| crystal | symmetry | system | theory | total magnetization of the cell [μ_B] | largest local spin magnetic moment μ_spin [μ_B] |
|---|---|---|---|---|---|
| rhombohedral lead aluminum zirconium oxide (PbAl2ZrO6) | R3 | neutral point defect Zr_Pb, 70-atom simulation cell | r²SCAN | 2 | 0.548 |